| compound | case | method | remark | result |
|---|---|---|---|---|
| Cl-terminated Ge(111) (one Cl per surface Ge atom) | etch step (*Ge)3GeCl + H2O(g) + H2O(g) → (*Ge)3Ge(OH) + HCl(g) + H2O(g) (H2O replacing Cl, with a second H2O as the proton's relay), 1.25 nm² cell | RPBE//r²SCAN+rVV10 | not checked against measurements | co-adsorption energy of the two reactant molecules (negative if bound) -0.05 eV; ΔE_rxn with reactants and products at infinite separation 0.44 eV; E(adsorbed products) − E(separated reactants) 0.25 eV; ΔE_des for removal of both gas-phase products 0.19 eV |
| α-cristobalite SiO₂(101) at a single-silanol coverage of 4.9 groups/nm² | etch step (*O)3Si(CH3) + HF(g) + H2O(g) → (*O)2SiF(CH3) + *OH + H2O(g) (HF breaking the Si-O back bond, with H2O as the proton's relay), 1.63 nm² cell | HSE06-D3(BJ)//r²SCAN+rVV10 | not checked against measurements | co-adsorption energy of the two reactant molecules (negative if bound) -1.33 eV; ΔE_rxn with reactants and products at infinite separation 0.66 eV; rxn energy (sep. reactants → sep. products, best site found) -0.34 eV; E(adsorbed products) − E(separated reactants) 0.29 eV |
| HfO₂(001) in the monoclinic phase, hydroxylated with 7.6 bridge-site OH per nm² | etch step *Hf + *OH + HF(g) + H2O(g) → *Hf-F + H2O(g) + H2O(g) (HF turning OH into H2O, with H2O as the proton's relay), 1.06 nm² cell | RPBE//r²SCAN+rVV10 | not checked against measurements | co-adsorption energy of both molecules before reaction (negative if bound) -0.52 eV; ΔE (separated reactants → separated products) -0.28 eV; reaction energy to the adsorbed products, referenced to the separated reactants, excluding desorption -0.89 eV |
| H-terminated Si(110) (one H per surface Si atom) | etch step (*Si)(*SiH)2SiH + HF(g) + H2O(g) → (*Si)(*SiH)2SiF + H2(g) + H2O(g) (HF replacing H, with H2O as the proton's relay), 1.25 nm² cell | RPBE//r²SCAN+rVV10 | not checked against measurements | co-adsorption energy of the two reactant molecules (negative if bound) -0.26 eV; ΔE_rxn with reactants and products at infinite separation -0.84 eV; E(adsorbed products) − E(separated reactants) -0.86 eV; ΔE_des for removal of both gas-phase products 0.02 eV |
| β-Si₃N₄(0001) with NH₂ and NH coverages of 6.0 and 6.0 nm⁻² | etch step (*N)2(*NH)Si(OH) + HF(g) + H2O(g) → (*N)2SiF(OH)···*NH2 + H2O(g) (HF adding across the Si-N back bond (to *NH), with H2O as the proton's relay), 1.50 nm² cell | RPBE//r²SCAN+rVV10 | not checked against measurements | co-adsorption energy of the two reactant molecules (negative if bound) -0.66 eV; ΔE_rxn with reactants and products at infinite separation 1.16 eV; rxn energy (sep. reactants → sep. products, best site found) 0.99 eV; E(adsorbed products) − E(separated reactants) 0.85 eV |
| 4H-SiC(0001) with one OH bonded to every surface silicon atom | etch step (*C)3Si(OH) + H2O(g) + H2O(g) → (*C)2Si(OH)2 + *CH + H2O(g) (H2O breaking the Si-C back bond, with a second H2O as the proton's relay), 0.98 nm² cell | rev-vdW-DF2//r²SCAN+rVV10 | not checked against measurements; on the hexagonally stacked one of this polytype's two terraces | co-adsorption energy of the two reactant molecules (negative if bound) -1.00 eV; ΔE_rxn with reactants and products at infinite separation 2.03 eV; rxn energy (sep. reactants → sep. products, best site found) 1.77 eV; E(adsorbed products) − E(separated reactants) 1.53 eV |
| Si₀.₅Ge₀.₅(100)-(2×1) with its dimer atoms each bearing one H | etch step (*Ge)2SiF2 + HF(g) + H2O(g) → (*Ge)SiF3 + *GeH + H2O(g) (HF breaking the Si-Ge back bond, with H2O as the proton's relay; once the site has reacted with 1 HF), at a site where one Si atom starts bonded to F at 1.60, F at 1.60, Ge at 2.37, Ge at 2.37 Å, 1.22 nm² cell | rev-vdW-DF2//r²SCAN+rVV10 | not checked against measurements; one random arrangement of the alloy | co-adsorption energy of both molecules before reaction (negative if bound) -0.74 eV; ΔE (separated reactants → separated products) -0.97 eV; reaction energy to the adsorbed products, referenced to the separated reactants, excluding desorption -1.08 eV; desorption energy (E_des) of the gas-phase product 0.10 eV |